First-principles data

With r²SCAN, we obtain for an O atom (bonded to 1 In, 1 Ga and 1 Zn; to 2 In and 1 Ga without the defect; 1.65 Å from the defect) at an O vacancy (charge +2; the missing O was bonded to 2 In and 2 Zn; nearest metals Zn at 2.1 Å, In at 2.2 Å, In at 2.3 Å, Zn at 2.5 Å and Ga at 2.7 Å) in amorphous InGaZnO4 generated with a cooling rate of 3 K/ps (remark: not checked against measurements; a learned potential made the glass; includes a lasting rearrangement of the glass; without the cell's charged background, about 0.2 eV higher per unit of positive charge; with the core hole its sign may differ) an initial-state oxygen 1s core-electron binding energy minus its mean value in the film without defects of 0.06 eV and an O 1s binding energy shift in the initial-state approximation, relative to the same atom without the defect of 0.45 eV. Calculations on Y at the coincidence interface of Mo(110) with Al-terminated α-Al2O3(0001) (one solute atom per 0.77 nm², matched at 11:4 surface cells, rotated by 7.1°, Al2O3 strained by 2.4% and -3.9%) with r²SCAN (remark: not checked against measurements; an idealized interface, with no sites tried inside the Al2O3; the cell's two interfaces act on each other across the thin layer) yield a solute segregation energy to the lowest-energy site from a substitutional site in bulk Mo (negative if bound) of -3.72 eV. With r²SCAN, we obtain for a vacancy–In defect pair (VZn–InZn) in zinc-blende ZnSe [F-43m] (charge -1) (remark: such values missed their lab check, which had only other elements) an initial-state Se 3d BE shift vs. pristine bulk (one atom, 4.4 Å from defect center) of 0.12 eV, an initial-state chemical shift of the Zn 2p binding energy with respect to the defect-free host, averaged over 4 atoms located 5.2 Å from the center of the defect of -0.55 eV and an initial-state Zn 2p BE shift vs. pristine bulk (one atom, 5.9 Å from defect center) of -0.56 eV. Calculations on one H2 molecule in glassy GeSe2 (at one cell's lowest site, centred 3.4 Å from the nearest atom of the undisturbed glass, closest contact H to Se 3.24 Å) with r2SCAN+rVV10 (remark: not checked against measurements; a learned potential made the glass) yield an incorporation energy E_inc (free-gas reference, negative means bound) of -0.11 eV and a vibrational zero-point contribution to the solution energy E_sol of 0.05 eV. Calculations on a Ga atom (bonded to 4 O; 3.94 Å from the defect) at an O vacancy (charge +2; the missing O was bonded to 2 Ga and 1 Zn; nearest metals Ga at 2.0 Å, Zn at 2.1 Å, Zn at 2.7 Å, Ga at 3.2 Å and Ga at 3.2 Å) in amorphous InGaZnO_x (In/Ga/Zn molar ratio 2/3/1) with HSE06 on r2SCAN geometries (remark: such values missed their lab check; a learned potential made the glass; includes a lasting rearrangement of the glass) yield a ⁷¹Ga quadrupolar coupling constant C_Q of 16.3 MHz. With r²SCAN, we obtain for a Ga atom (bonded to 4 O and 1 H; to 4 O without the defect; 1.81 Å from the defect) at interstitial H (charge -1; as H on metal; nearest metals In at 1.7 Å, Ga at 1.8 Å, Ga at 2.5 Å, Zn at 3.1 Å and Ga at 3.4 Å) in amorphous InGaZnO_x (In/Ga/Zn molar ratio 1/2/1) (remark: not checked against measurements; a learned potential made the glass; usually not the lowest form at this charge; includes a lasting rearrangement of the glass; without the cell's charged background, about 0.2 eV higher per unit of positive charge; with the core hole its sign may differ) an initial-state gallium 1s core-electron binding energy minus its mean value in the film without defects of 0.40 eV and a Ga 1s binding energy shift in the initial-state approximation, relative to the same atom without the defect of 0.19 eV. With LAK on r2SCAN geometries, we obtain for an O atom (bonded to 1 In and 2 Ga; 3.10 Å from the defect) at an O vacancy (charge 0; the missing O was bonded to 3 Ga; nearest metals Ga at 1.7 Å, Ga at 2.2 Å, Ga at 2.2 Å, Ga at 3.4 Å and Ga at 3.5 Å) in a-InGaO (In:Ga = 1:5) (remark: such values missed their lab check; a learned potential made the glass; includes a lasting rearrangement of the glass) a ¹⁷O C_Q of 3.31 MHz. Calculations on the Si-for-C substitution in the near-interface region of the SiO2/4H-SiC(11-20) stack (6.8 Å into the 4H-SiC from interface 1, at a site bonded to 4 Si) with HSE06 (remark: one site in one model) yield a total spin magnetic moment (q = +2) of 2 Bohr magnetons, a d_min of the Si atom (bond to Si, q = +2) of 2.175 Å, an IAO-based partial atomic charge on Si at total charge +2 of 0.01 e and a largest atomic Hirshfeld spin population, on Si, charge state +2 of 0.45 Bohr magnetons. With HSE06, we obtain for F_Se in free-standing monolayer 2H-WSe2 under 4% biaxial tensile strain (remark: such values missed their lab check) a (0/+1) defect level above the top of the valence band of 0.57 eV, a (0/+1) defect level below the bottom of the conduction band of 0.92 eV and an ε(+1/0) vs. vacuum of -5.02 eV. With RPBE//rev-vdW-DF2, we obtain for the reaction HCl* → Cl* + H* on Ni-terminated δ-Ni2Si(100) (axes b < a < c) precovered with 5.7 Cl per nm² (1.05 nm² cell) (remark: not checked against measurements; an adsorbed state may be short-lived) a surface reaction energy ΔE, each adsorbate in its own cell of -0.32 eV. Calculations on a single Pd adatom at a B step (with a triangular microfacet) of Rh(111) with RPBE (remark: the same calculation in r2SCAN+rVV10 missed its lab check on metal adatoms) yield an atomic adsorption energy at the ascending step edge, relative to the free atom (negative if bound) of -3.233 eV. Calculations on V_O near the m-HfO2(001)/a-SiO2 interface (0.7 Å into the monoclinic HfO2 from interface 1) with r²SCAN (remark: one site in one model; a metastable level in HSE06; the defect moves or rebonds away from this site; the same calculation in HSE06 missed its lab check) yield a thermodynamic transition level ε(+2/+1) referenced to the valence band maximum of monoclinic HfO2 of 4.03 eV.